Simulation summary

elementary step Al(C2H5)Cl2* → Al(C2H5)Cl* + Cl* on the Al/Cu-terminated θ-CuAl2(101) surface by rev-vdW-DF2 (remark: this method missed its lab check) → activation barrier from the adsorbed reactant 0.07 eV, energy of the transition state relative to the gas-phase reactant -1.43 eV
interstitial H near the interface of amorphous ZrO2 on amorphous Al2O3, 4.7 Å into the amorphous Al2O3 from interface 2, bonded to 1 O at charge +1, bonded to 2 Al at charge -1 by r2SCAN (remark: one site in one model; its depth differs with its charge; the same calculation in HSE06 missed its lab check) → transition level above valence band of amorphous ZrO2 (+1/-1) 3.08 eV
wurtzite aluminium nitride (space group P63mc), Al-site Mn, charge 0, spin 2, about C3v symmetry, nucleus: N with 1 Mn at 1.91 Å and 3 Al at 1.91 Å, 1.91 Å from the atom with the most spin by PBEsol on HSE06 geometries → isotropic ¹⁴N hyperfine coupling a -2.20 MHz, axial ¹⁴N hyperfine coupling b (A∥ = a + 2b) -1.30 MHz, quadrupole coupling eQVzz/h of ¹⁴N 1.65 MHz, net spin on the atom (in its Voronoi cell) 0.002 electrons
interstitial O atom in the vicinity of the a-HfO2/a-InGaZnO4 interface, 1.1 Å into the amorphous HfO2 from interface 2, bonded to 1 Hf + 1 O + 1 Zn at charge +2, bonded to 3 Hf at charge -2 by HSE06 (remark: one site in one model; one charge is only metastable; this method missed its lab check) → transition level above valence band of amorphous InGaZnO4 (0/-1) 2.92 eV, transition level below conduction band of amorphous InGaZnO4 (0/-1) -0.29 eV, transition level above valence band of amorphous HfO2 (0/-1) 2.42 eV, transition level below conduction band of amorphous HfO2 (0/-1) 3.14 eV
TiCl4 adsorbed on Al-terminated γ-TiAl(110) precovered with 3.7 CH3CH(CH2)CH3 per nm², simulation cell of 1.37 nm² in the surface plane by rev-vdW-DF2 (remark: the layer rearranges into a higher form than its reference, and a lower one may exist; may include a further rebuilding of the surface) → shortest bond from adsorbate Ti to surface Ti 2.74 Å, shortest bond from adsorbate Ti to surface Al 2.92 Å, shortest bond from adsorbate Cl to surface Al 2.31 Å, longest Ti-Cl bond length within the adsorbate 2.44 Å
Ir adatom on monolayer MoS2, biaxial tensile strain ε = 3%, single-adatom limit by PBEsol (remark: the same calculation in r2SCAN+rVV10 missed its lab check on metal adatoms) → adsorption energy from the free atom (negative if bound) -4.278 eV
AuAl2 (space group Fm-3m), Pd migration by the vacancy mechanism, on Al's site, paired with a vacancy of Al by r2SCAN (remark: this method missed its lab check) → activation energy of diffusion at a fixed vacancy concentration 0.71 eV
reaction Al(N(CH3)2)2(CH3)* → Al(N(CH3)2)(CH3)* + N(CH3)2* on Al-terminated Al3Ti(110) precovered with 8.6 C per nm², simulation cell of 1.4 nm² in the surface plane by rev-vdW-DF2 (remark: the layer has a lower arrangement that the search missed; the surface itself rearranges; counts from the reactant's rearranged layer; may include a further rebuilding of the surface) → Al-N distance in the transition state (breaking bond) 3.06 Å, magnitude of the transition state's imaginary frequency (rigid slab) 92 cm-1, zero-point correction to the forward barrier -0.06 eV
the gas-phase ion-pair formation e⁻ + ZrH(iPr)3 → ZrH(iPr)2⁺ (rearranged) + iPr⁻ + e⁻ by r2SCAN-D4//ωB97X-D3(BJ) (remark: not checked against measurements) → thermochemical threshold energy at 0 K 8.12 eV
InP:As (F-43m, N_As = 3.1×10²⁰ cm⁻³, 1.56% of P sites), neutral dopants in a periodic supercell, lattice constants fixed at the undoped r2SCAN+rVV10 values, without SOC by TASK on r2SCAN geometries (remark: not checked against measurements) → band velocity relative to the undoped band's (corrected for the array's band folding, conduction band, at the level that one electron per dopant would reach) 1, spectral weight kept by the unfolded band (conduction band, at the level that one electron per dopant would reach) 100 %, share of the band on As (conduction band, at the level that one electron per dopant would reach) 0.6 %, share of the band on the replaced atom before doping (conduction band, at the level that one electron per dopant would reach) 0.7 %
otherwise clean GaAs(111)A-2×2, reaction AsH2C(CH3)3(g) + Cl* → AsHC(CH3)3* + HCl(g) (exchange with a surface group; the molecule's H atom bonds to the surface group's Cl atom, and the rest of the molecule stays on the surface) at a surface Ga atom, co-adsorbed H on an adjacent As, slab supercell with 1.66 nm² surface area per side by r2SCAN+rVV10 (remark: not checked against measurements; the barrier may be largely the molecule's release from another site) → activation barrier (from the adsorbed state) 1.64 eV, transition-state energy (relative to the separated reactants) 0.64 eV, reverse barrier (from the adsorbed products) 0.03 eV, overall barrier (largest rise from any state to a later one, desorption included) 1.87 eV
gas-phase ZrCl4···Ga(CH3)3 adduct formed prior to ligand exchange to Zr(CH3)Cl3 and Ga(CH3)2Cl, spin singlet by ωB97M-V//ωB97X-D3(BJ) (remark: not checked against measurements) → enthalpy at 298 K relative to the separated reactants -38.4 kJ/mol
In-Ga-Zn oxide (amorphous, 1:2:1 metal atomic ratio), O atom (bonded to 2 In, 1 Ga and 1 Zn; 2.68 Å from the defect) at an O vacancy (charge 0; the missing O was bonded to 2 In and 1 Ga; nearest metals Zn at 1.5 Å, Ga at 1.8 Å, In at 2.2 Å, In at 2.4 Å and In at 3.7 Å) by HSE06 on r2SCAN geometries (remark: such values missed their lab check; a learned potential made the glass; the sign means little, as η is near 1) → quadrupole coupling C_Q of ¹⁷O -4.20 MHz
HfZrO4 (space group Pc), Y on Zr's site next to interstitial H, polar orthorhombic phase, Hf and Zr in alternate (001) planes, charge -1, spin 1/2, about C1 symmetry, nucleus: O with 2 Hf at 2.13 to 2.28 Å and 2 Zr at 2.14 to 2.21 Å, 2.21 Å from the atom with the most spin by HSE06 (remark: this charge is never the stable one) → principal ¹⁷O hyperfine value (smallest in size) -4.28 MHz, principal ¹⁷O hyperfine value (middle in size) -5.21 MHz, principal ¹⁷O hyperfine value (largest in size) -23.2 MHz, core-polarization part of the isotropic ¹⁷O hyperfine coupling 3.88 MHz
the product complex of the gas-phase ligand exchange Sn(N(CH3)2)4 + AlCl3 → Sn(N(CH3)2)3Cl + Al(N(CH3)2)Cl2, singlet by PBE0-D3(BJ)//ωB97X-D3(BJ) (remark: not checked against measurements) → enthalpy at 298 K relative to the separated reactants -234.0 kJ/mol
In-Ga-Zn oxide (amorphous, 2:1:1 metal atomic ratio), O atom (of a hydroxyl; neighbours Ga at 1.88 Å (which has 4 O), Ga at 1.92 Å (5 O); H at 0.981 Å; 0.98 Å from the defect) at interstitial H (charge +1; as a hydroxyl; nearest metals Ga at 2.4 Å, Ga at 2.6 Å, Ga at 2.8 Å, In at 3.1 Å and Zn at 3.1 Å), 1 eV broadening, energies calibrated against the measured ZnO peak by LAK with a full core hole on r2SCAN geometries (remark: such values missed their lab check; a learned potential made the glass) → onset of the O K-edge absorption (where the cross-section reaches 0.25 Mb) 534.51 eV, centroid of the O K-edge absorption (over 528 to 548 eV) 539.81 eV, peak energy of the O K-edge absorption (1st of 2 peaks) 536.9 eV, peak energy of the O K-edge absorption (2nd of 2 peaks) 541.5 eV
0°-aligned MgCl2 van der Waals bilayer with no lateral offset (AbC AbC), stacking listed bottom to top, anions in uppercase by rev-vdW-DF2 (remark: not checked against measurements) → interlayer spacing between the facing atomic planes 3.087 Å, interlayer shear mode of rigid layers 20.0 cm-1, interlayer breathing mode of rigid layers 42.7 cm-1
OsF6 crystal, molecular solid, space group: Pnma, formula units per primitive cell: 4 by PBE0-D4//rev-vdW-DF2 (remark: the same calculation in rev-vdW-DF2 missed its lab check on differences between like compounds; the crystal's electronic state is unsure; a free molecule's electronic state is unsure) → static sublimation energy (no vibrations) 38.3 kJ/mol, sublimation enthalpy at 298 K 32.5 kJ/mol, D4 dispersion part of the static sublimation energy 45.3 kJ/mol
reaction Rh(C2H4)2(acac)* → Rh(CH3C(O)CHC(CH2)O)(C2H4)2* + H* on Rh(211) precovered with 11.2 H per nm², 1.78 nm² cell, acac: acetylacetonate by harmonic transition-state theory on r2SCAN+rVV10//rev-vdW-DF2 (remark: the same calculation in rev-vdW-DF2 missed its lab check on clean surfaces' barriers; any barrier to entering the layer is left out; the slab's lower magnetic state isn't used; may be too fast, as any rise to the separated fragments isn't counted) → log10 of the reaction probability per collision from the gas (300 °C, if the layer doesn't block it) 0.0
pristine molybdenum (110) substrate, Zn atom (bonded to 2 C, and to 4 Mo of the surface) of intact adsorbed ZnMe2, at a coverage of 0.89/nm² by r2SCAN on r2SCAN+rVV10 geometries (remark: at best metastable, as a reacted form is lower) → Bader charge of Zn (ground state) 0.46 e, Bader charge of Zn (with the core hole, counting its charge) 0.72 e, adsorbate's gain of Bader electrons with the core hole (which overstates the charge transfer) 0.78
the transition state of the gas-phase ligand exchange SiBr4 + SiCl4 → SiBr3Cl + SiBrCl3, singlet path by ωB97X-D3(BJ) → magnitude of the imaginary frequency 88 cm-1, total Hirshfeld charge on the first reactant's atoms 0.10 e
(0001) face of beta-Si3N4 carrying 6.0 NH2 sites and 6.0 NH sites per nm², band of the symmetric stretch of H bonded to two B (one mode per cell) at the reacting site after the step N-H* + B2H6 → N-B2H5* + H2, lateral cell size 1.5 nm² by rev-vdW-DF2 (remark: not checked against measurements; the product may have lower forms) → infrared intensity (per cell, field normal to the surface) 7.9 km/mol
amorphous InGaZnO4 with 6.9 OH per nm², loss peak (mostly the O-H stretch of hydrogen-bonded OH bonded to two Zn) in the infrared difference spectrum (after less before, reacting groups only, field normal to the surface, 20 cm-1 line width) of the step O-H* + O-AlMe2* → (O)2AlMe* + CH4 (earlier: AlMe3 monomer binds at O-H and loses Me as CH4), 1.2 nm² cell by r2SCAN+rVV10 (remark: not checked against measurements; one small patch, and a learned potential made the glass; noisy force constants; the product may have lower forms) → infrared intensity lost (per cell, as that of one line of the same height) 24 km/mol
V_O+S near the SiO2-on-Si(001) interface (model 2), at a depth of 0.8 Å in the Si from interface 1 by HISS (remark: one site in one model; not checked against measurements) → binding energy (positive if bound) relative to a free S atom (charge 0 before and after) 3.92 eV, binding energy (positive if bound) relative to a free S atom (Fermi level at the VBM of Si) 3.92 eV, binding energy (positive if bound) relative to a free S atom (Fermi level at mid-gap of Si) 3.92 eV, binding energy (positive if bound) relative to a free S atom (Fermi level at the CBM of Si) 3.92 eV